ordered InAs$_{0.5}$P$_{0.5}$ (P4/mmm, no. 123)
functional: RPA@r²SCAN
ΔH$_{mix}$ relative to InP (Fm$\bar{3}$m) and InAs (Fm$\bar{3}$m): 24.97 meV/atom